Computed values

Within CCSD(T)//PBE0-D3(BJ), the gas-phase reaction Ir(MeCp)(chd) → IrH(chd) + cyclo[C(CH2)CHCHCHCH] (chd: 1,3-cyclohexadiene) (remark: not checked against measurements) is found to have an enthalpy of reaction at 298 K of 368.5 kJ mol⁻¹.
the protonolysis channel of the gas-phase WCl<sub>5</sub> + CH<sub>3</sub>CH(CH<sub>3</sub>)OH reaction leading to W(CH<sub>3</sub>CH(CH<sub>3</sub>)O)Cl<sub>4</sub> + HCl was studied in PW6B95-D3(BJ)//ωB97X-D3(BJ) (remark: the same calculation in ωB97M-V missed its lab check on transition metals' reaction enthalpies; strong spin-orbit coupling is left out), where its ΔH<sub>rxn</sub> at 298 K equals -51.3 kJ mol⁻¹.
Within ωB97M(2)//PBE0-D3(BJ), the gas-phase reaction SiCl(CH3)3 → Si(CH2)(CH3)2 + HCl (remark: not checked against measurements) is found to have an enthalpy of reaction at 298 K of 325.9 kJ mol⁻¹.
Within ωB97M(2)//PBE0-D3(BJ), the gas-phase reaction SiMe3(NHMe) → SiHMe3 + HN=CH2 (remark: not checked against measurements) is found to have an enthalpy of reaction at 298 K of 162.7 kJ mol⁻¹.
the gas-phase reaction Sr(OEt)2 → Sr(OH)(OEt) + C2H4 was studied in PBE0-D3(BJ) (remark: not checked against measurements), where its enthalpy of reaction at 298 K equals 70.6 kJ mol⁻¹ and its entropy change of the reaction at 298 K and 1 bar equals 149 J/(mol K).
WCl<sub>5</sub> + CH<sub>3</sub>OH → W(CH<sub>3</sub>O)Cl<sub>4</sub> + HCl (gas-phase protonolysis) was studied in PW6B95-D3(BJ)//ωB97X-D3(BJ) (remark: the same calculation in ωB97M-V missed its lab check on transition metals' reaction enthalpies; strong spin-orbit coupling is left out), where its ΔH<sub>rxn</sub> at 298 K equals -40.0 kJ mol⁻¹.
Within ωB97M-V//ωB97X-D3(BJ), the gas-phase ligand exchange MoCl4 + SiH3N(CH3)2 → Mo(N(CH3)2)Cl3 + SiH3Cl (remark: not checked against measurements) is found to have a ΔH<sub>rxn</sub> at 298 K of -32.1 kJ mol⁻¹, a reaction free energy ΔG at 100 °C and 1 bar of -32.8 kJ mol⁻¹, a reaction free energy ΔG at 200 °C and 1 bar of -32.7 kJ mol⁻¹, a reaction free energy ΔG at 300 °C and 1 bar of -32.6 kJ mol⁻¹ and a reaction free energy ΔG at 400 °C and 1 bar of -32.5 kJ mol⁻¹.
the gas-phase reaction Al(CH3CH(CH2)CH3)Br2 → Al(CH3)Br2 + CH3CHCH2 was studied in ωB97M(2)//PBE0-D3(BJ) (remark: not checked against measurements), where its enthalpy of reaction at 298 K equals 82.6 kJ mol⁻¹.
Within PBE0-D3(BJ)//ωB97X-D3(BJ), the ligand-exchange pathway from WBr5 + BH3 to WHBr4 + BH2Br in the gas phase (remark: not checked against measurements; strong spin-orbit coupling is left out) is found to have a ΔH<sub>rxn</sub> at 298 K of -15.0 kJ mol⁻¹.
the gas-phase reaction Al(CH3CH(CH3)O)(CH3)2 → AlH(CH3)2 + CH3C(CH3)O was studied in r2SCAN-D4//PBE0-D3(BJ) (remark: the same calculation in ωB97M-V missed its lab check), where its enthalpy of reaction at 298 K equals 190.1 kJ mol⁻¹.
the gas-phase reaction N2O → N2 + O was studied in RPBE//PBE0-D3(BJ) (remark: not checked against measurements), where its enthalpy of reaction at 298 K equals 228.9 kJ mol⁻¹.
Within CCSD(T)//PBE0-D3(BJ), the gas-phase reaction CH3CH2CH2CH3 → 2 C2H5 is found to have an enthalpy of reaction at 298 K of 366.0 kJ mol⁻¹.
the gas-phase protolysis MoCp(CO)2(NO) + HCOOH → Mo(HCOO)(CO)2(NO) + CpH was studied in CCSD(T)//ωB97X-D3(BJ) (remark: the same calculation in ωB97M-V missed its lab check on transition metals' reaction enthalpies), where its ΔH<sub>rxn</sub> at 298 K equals 100.8 kJ mol⁻¹.
Within ωB97M-V//PBE0-D3(BJ), the gas-phase reaction (CH3)3CNH2 → CH3C(CH3)NH2 + CH3 is found to have an enthalpy of reaction at 298 K of 341.6 kJ mol⁻¹.
the gas-phase reaction HCOOH → HCO + OH was studied in r2SCAN+rVV10//PBE0-D3(BJ) (remark: not checked against measurements), where its enthalpy of reaction at 298 K equals 448.8 kJ mol⁻¹.
the gas-phase reaction InH2(NCO) → InH + HNCO was studied in ωB97M(2)//PBE0-D3(BJ) (remark: not checked against measurements), where its enthalpy of reaction at 298 K equals 80.6 kJ mol⁻¹.
the addition reaction WOF<sub>4</sub> + H<sub>2</sub> → WH(OH)F<sub>4</sub> in the gas phase was studied in ωB97M-V//ωB97X-D3(BJ) (remark: not checked against measurements), where its ΔH<sub>rxn</sub> at 298 K equals 102.0 kJ mol⁻¹, its reaction free energy ΔG at 100 °C and 1 bar equals 139.9 kJ mol⁻¹, its reaction free energy ΔG at 200 °C and 1 bar equals 150.8 kJ mol⁻¹, its reaction free energy ΔG at 300 °C and 1 bar equals 161.8 kJ mol⁻¹ and its reaction free energy ΔG at 400 °C and 1 bar equals 172.9 kJ mol⁻¹.
the gas-phase reaction CuO → Cu + O was studied in rev-vdW-DF2//PBE0-D3(BJ) (remark: not checked against measurements), where its enthalpy of reaction at 298 K equals 335.8 kJ mol⁻¹.
Within ωB97M-V//ωB97X-D3(BJ), the gas-phase protolysis MoO2Cl2 + CH3CH(CH3)OH → MoO2(CH3CH(CH3)O)Cl + HCl (remark: this method missed its lab check on transition metals' reaction enthalpies) is found to have a ΔH<sub>rxn</sub> at 298 K of -6.2 kJ mol⁻¹, a reaction free energy ΔG at 100 °C and 1 bar of 5.4 kJ mol⁻¹, a reaction free energy ΔG at 200 °C and 1 bar of 9.2 kJ mol⁻¹, a reaction free energy ΔG at 300 °C and 1 bar of 12.9 kJ mol⁻¹ and a reaction free energy ΔG at 400 °C and 1 bar of 16.7 kJ mol⁻¹.
the gas-phase reaction cyclo[C(CH3)CH2CH2CH2CH2CH] → cyclo[C(CH3)CH2CH2CH2CHCH] + H was studied in optB88-vdW//PBE0-D3(BJ) (remark: not checked against measurements), where its enthalpy of reaction at 298 K equals 333.2 kJ mol⁻¹.
Within RPBE//PBE0-D3(BJ), the gas-phase reaction CH2CHNH2 → CH2CHNH + H is found to have an enthalpy of reaction at 298 K of 343.4 kJ mol⁻¹.
the bimolecular gas-phase exchange B(CH<sub>3</sub>)<sub>3</sub> + SiH<sub>2</sub>Cl<sub>2</sub> → BCl(CH<sub>3</sub>)<sub>2</sub> + SiH<sub>2</sub>ClCH<sub>3</sub> was studied in CCSD(T)//ωB97X-D3(BJ) (remark: not checked against measurements), where its ΔH<sub>rxn</sub> at 298 K equals -10.7 kJ mol⁻¹.
Within PBE0-D3(BJ)//ωB97X-D3(BJ), the gas-phase oxidative-addition pathway from RhCl(PF3) + CH4 to RhH(CH3)Cl(PF3) (remark: the same calculation in ωB97M-V missed its lab check on transition metals' reaction enthalpies) is found to have a ΔH<sub>rxn</sub> at 298 K of -55.2 kJ mol⁻¹.
the gas-phase reaction CH2CHCHCH2 → CH2CCCH2 + H2 was studied in r2SCAN+rVV10//PBE0-D3(BJ) (remark: not checked against measurements), where its enthalpy of reaction at 298 K equals 199.2 kJ mol⁻¹.